Task: estimate the r2SCAN+rVV10 result for a 2D sheet of ZrSn2S6.
Answer: electron affinity 5.61 eV

Q: What does HSE06@PBE give for a sheet of Cd2In2O5?
A: The electron affinity is 6.84 eV.

Q: What does r2SCAN give for a sheet of SnS?
A: The electron affinity is 3.63 eV.

Q: What does HSE06@PBE give for a 2D sheet of BiSbS3 (remark: doubtful)?
A: The electron affinity is 5.09 eV.